Simulation summary

According to PET-OMAD-S (machine-learned potential), BaCuZn2 (R-3m) has a bulk modulus K of 47 GPa.
At the r2SCAN+SOC level, a neutral I vacancy in Mo3Se3I (R-3) (28-atom cell, from the pure elements) (remark: doubtful: it includes the strain energy of another functional's geometry) shows an energy of formation of 2.74 eV.
At the r2SCAN+D3(BJ)-ATM level, Ga substituting for Te (GaTe) in orthorhombic SnTeS4 (Pmn2_1) (substitution level 1/4) (remark: doubtful) shows a computed maximum bandgap in the neighbourhood of the Fermi energy of 0.501 eV.
At the GGA-PBEsol level, a neutral Zr-site vacancy (VZr) in a sheet of Hf2ZrS4Se2 (relative to the pure elements, supercell of 36 atoms) shows an energy of formation of 7.45 eV.
At the HSE level, a (001) slab of orthorhombic Y2HfO5 (Cmcm) (d_slab = 16.1 Å) shows a computed smallest direct gap of 4.341 eV.
According to HSE, a neutral S-site vacancy (VS) (2-fold site) in monoclinic HfSnS2Se2 (C2) (supercell of 24 atoms) has a computed gap between the highest occupied and lowest unoccupied levels of 0.000 eV.
According to SG4, monoclinic Ba2Cu2O3 (C2/m) has a G_Hill of 17.52 GPa, a Hill Young's modulus EH of 46.94 GPa, a Poisson's ratio νH in the Hill approximation of 0.339, a speed of sound (longitudinal, polycrystalline) of 3.723 km s⁻¹ and a polycrystalline transverse sound velocity of 1.836 km s⁻¹.
At the r²SCAN level, the (110) surface of K2Li2SnTe4 (Fmm2) (8.6 Å film) shows an IP of 5.81 eV.
At the r²SCAN level, W substituting for Mo (WMo) (next to 2 Mo, 6 Si and 4 Ta) in orthorhombic TiMo2TaSi4 (Pmm2) (substitution level 1/8) shows a substitution energy E_sub of 0.41 eV.
According to r²SCAN, a (11-20) slab of hexagonal V4InGaC2 (P-6m2) (d_slab = 4.4 Å) has an avg. NN distance rNN of 2.126 Å, an extent of the slab's atomic coordinates along the surface normal of 3.231 Å and a shortest interatomic distance d_min of 1.910 Å.
At the MACE-MPA-0 (machine-learned potential) level, orthorhombic V6IrRh3 (Amm2) shows a V/N of 13.7 Å3/atom.
According to GGA-PBEsol, a neutral Ga-site vacancy (VGa) (5-fold site) in tetragonal BaGa3Al4 (P4/mmm) (relative to the pure elements, supercell of 32 atoms) (remark: doubtful) has an energy of formation of 1.42 eV.
At the r²SCAN level, a neutral Y-site vacancy (VY) (site 1 of 2) in tetragonal Y3TaPt12 (P4/mmm) (relative to the pure elements, supercell of 32 atoms) shows an energy of formation of 5.90 eV.
According to HISS, the (100) surface of Nb5W2 (I4/mmm) (4.8 Å film) (remark: doubtful: it includes the strain energy of another functional's geometry) has an E_surf of 3.06 J/m².
According to GGA-PBEsol, Cu substituting for Zn (CuZn) in tetragonal BeZnSi2P4 (I-4) (substitution level 1/4) has a substitution energy E_sub of 0.86 eV.
At the HSE level, a (001) slab of monoclinic Y2Al3Si2 (C2/m) (d_slab = 6.4 Å) (remark: doubtful: it includes the strain energy of another functional's geometry) shows an E_surf of 1.25 J/m².
According to optPBE-vdW, a (101) slab of tetragonal CaTaGe (P4/nmm) (d_slab = 14.3 Å) has a density of states within about 0.2 eV of the Fermi energy of 0.624 states/eV per atom.
According to MACE-MPA-0+D3(BJ) (machine-learned potential), tetragonal Hg2SnGeAs4 (I-4) has a V/N of 27.0 Å3/atom.
According to r2SCAN+D3(BJ), a sheet of Co2AsTe2 (P63/mmc) (2 layers) (remark: doubtful) has an electron work function of 4.75 eV.
At the HSE level, hexagonal La6PdIn2 (P-62m) shows a density of states within about 0.4 eV of the Fermi energy of 1.089 states/eV per atom.
At the BLYP level, tetragonal Ir2PdSi2 (P4/mbm) shows a density of states within about 0.2 eV of the Fermi energy of 0.326 states/eV per atom.
According to GGA-PBEsol, tetragonal Sc5Co4Sn (P4/mmm) has an a-axis length of 3.064 Å, a cell parameter along the c axis of 17.06 Å, a crystallographic density Dx of 6.005 g/cc, an avg. NN distance rNN of 2.699 Å and a shortest interatomic distance d_min of 2.651 Å.
At the r²SCAN level, In substituting for Au in Ni2AuSe3 (P-3m1) (1 in 6) shows a density of states within about 0.4 eV of the Fermi energy of 0.261 states/eV per atom.
According to GGA-PBEsol, In substituting for Zn (InZn) in tetragonal La2FeZnC (P4/mmm) (substitution level 1/6) (remark: doubtful) has a substitution energy E_sub of -0.31 eV.
According to r²SCAN, Ge substituting for As (GeAs) (6-fold site) in monoclinic SrAs3 (strontium triarsenide) (C2/m) (4.17% Ge-doped) has an a-axis length of 9.693 Å, a lattice constant b of 7.669 Å, a cell parameter along the c axis of 5.940 Å, a ⟨dNN⟩ (dopant site, 2-fold coordination) of 2.470 Å and a ΔV_atom/V_atom of -0.171 %.
According to DFT-LDA, a (0001) film of Au2In3 (about 13 Å thick, with Sn for the outermost In) has a computed electronic band gap of 0.00 eV.
At the r²SCAN level, orthorhombic Ba2Sr2PdAu3 (Pmm2) shows a V/N of 31.0 Å3/atom.
At the rVV10 level, orthorhombic GeAs2 (germanium diarsenide) (Pbam) shows a V/N of 25.1 Å3/atom.
At the GGA-PBEsol level, Ca substituting for Ba (CaBa) in EuGe2-type barium silicide (16.7% Ca-doped) shows a density of states within about 0.4 eV of the Fermi energy of 0.321 states/eV per atom.
At the MACE-MPA-0 (machine-learned potential) level, a (100) slab of orthorhombic KPdH (Cmcm) (d_slab = 13.6 Å) shows an E_surf of 0.31 J/m².
At the DFT-LDA level, Mn substituting for vanadium (Mn_V) in tetragonal Nb2VAu2 (I4/mmm) (substitution level 1/5) (remark: doubtful: it includes the strain energy of another functional's geometry) shows a substitution energy E_sub of 0.37 eV.
According to DFT-LDA, a (010) slab of orthorhombic Au4InSn2 (Pbam) (d_slab = 15.6 Å) (remark: doubtful: it includes the strain energy of another functional's geometry) has an E_surf of 0.78 J/m².